c-Na₃SbS₄, +2% uniaxial strain along [111], other dimensions held by PBEsol -> elastic strain energy 0.311 meV/atom, uniaxial stress (+ tensile, − compressive) 0.477 GPa
CaCoSi₂O₆ pyroxene, -2% uniaxial strain along [010] by MACE-MPA-0 (machine-learned potential) -> elastic strain energy 1.635 meV/atom, uniaxial stress (+ tensile, − compressive) -2.229 GPa
Y₂HfSiO₇ [Cm], -0.5% uniaxial strain along [001] by MACE-MPA-0 (machine-learned potential) -> elastic strain energy 0.094 meV/atom, uniaxial stress (+ tensile, − compressive) -0.399 GPa
Ba₃Ti₂SnO₉ [Pmm2], +4.5% uniaxial strain along [010] by rigid-ion Morse (force field) (remark: doubtful) -> elastic strain energy 12.03 meV/atom, uniaxial stress (+ tensile, − compressive) 6.169 GPa
TiSiO₄ [I4̄], +1% biaxial strain in the (110) plane, other dimensions held by PET-OMat-S (machine-learned potential) -> elastic strain energy 2.971 meV/atom, mean biaxial stress (tension positive) 2.250 GPa
LuYIn₄Ga₂ [Pmm2], +3% biaxial strain in the (001) plane, other dimensions held by SevenNet-0 (machine-learned potential) -> elastic strain energy 13.81 meV/atom, mean biaxial stress (tension positive) 2.999 GPa
Mn₃Fe₃Ni₄ [P4/mmm], +3.6% uniaxial strain along [110], other dimensions held by PET-OMat-S (machine-learned potential) -> elastic strain energy 6.089 meV/atom, uniaxial stress (+ tensile, − compressive) 4.335 GPa
SnSiO4 [C2/m], +1% biaxial strain in the (100) plane by MACE-MPA-0 (machine-learned potential) -> elastic strain energy 0.729 meV/atom, mean biaxial stress (tension positive) 0.559 GPa
InAl3AsBi3 [Cm], +2.4% biaxial strain in the (001) plane, other dimensions held by MACE-MPA-0 (machine-learned potential) -> elastic strain energy 9.775 meV/atom, mean biaxial stress (tension positive) 1.925 GPa
orthorhombic tridymite (SiO2) [C2221], +1.5% uniaxial strain along [010] by r2SCAN -> elastic strain energy 0.711 meV/atom, uniaxial stress (+ tensile, − compressive) 1.048 GPa
tetragonal HfO₂, +2.4% uniaxial strain along [001], other dimensions held by AM05 -> elastic strain energy 5.745 meV/atom, uniaxial stress (+ tensile, − compressive) 6.598 GPa
Pb2HfNbO6 [P4/mmm], +2.25% biaxial strain in the (100) plane, other dimensions held by PBEsol -> elastic strain energy 17.13 meV/atom, mean biaxial stress (tension positive) 8.886 GPa
Al₂SeS [P6̄m2], -0.75% biaxial strain in the (0001) plane by PET-OMAD-S+D3(BJ) (machine-learned potential) -> elastic strain energy 0.896 meV/atom, mean biaxial stress (tension positive) -0.893 GPa
Si3Ge2Sn [P3m1], +0.5% uniaxial strain along [0001] by CHGNet 0.3.0 (machine-learned potential) -> elastic strain energy 0.044 meV/atom, uniaxial stress (+ tensile, − compressive) 0.164 GPa
GeSi₉C₂ [P3m1], +2.25% biaxial strain in the (0001) plane by PET-MAD-S 1.6 (machine-learned potential) -> elastic strain energy 10.28 meV/atom, mean biaxial stress (tension positive) 4.153 GPa
Sn2ZrTiO6 [Pmm2], +3% uniaxial strain along [010], other dimensions held by PBEsol -> elastic strain energy 6.876 meV/atom, uniaxial stress (+ tensile, − compressive) 5.681 GPa
Hf₃SnO₈ [Amm2], +1.5% uniaxial strain along [001], other dimensions held by PET-OMat-S (machine-learned potential) -> elastic strain energy 1.790 meV/atom, uniaxial stress (+ tensile, − compressive) 3.230 GPa
wurtzite GaSb [P63mc], +1.2% uniaxial strain along [11-20] by PBE+D3 -> elastic strain energy 1.045 meV/atom, uniaxial stress (+ tensile, − compressive) 0.913 GPa
TiVO4 [Cm], +2% uniaxial strain along [010] by MACE-MPA-0 (machine-learned potential) -> elastic strain energy 2.435 meV/atom, uniaxial stress (+ tensile, − compressive) 3.215 GPa
La₂YLuO₆ [Pm], +0.8% biaxial strain in the (100) plane by PBE -> elastic strain energy 1.318 meV/atom, mean biaxial stress (tension positive) 1.727 GPa
B₅P₃As₂ [R3m], +3% biaxial strain in the (0001) plane, other dimensions held by MACE-MPA-0 (machine-learned potential) -> elastic strain energy 27.26 meV/atom, mean biaxial stress (tension positive) 10.78 GPa
WN [I4/mmm], -1.2% biaxial strain in the (001) plane by PBE (remark: doubtful) -> elastic strain energy 7.898 meV/atom
ZnSiN2 [P3m1], +0.75% biaxial strain in the (0001) plane by PET-OMat-S (machine-learned potential) -> elastic strain energy 1.364 meV/atom, mean biaxial stress (tension positive) 2.678 GPa
Ag₂Cu₂Al [Immm], -2.4% biaxial strain in the (100) plane by EAM (force field) -> elastic strain energy 9.815 meV/atom, mean biaxial stress (tension positive) -4.243 GPa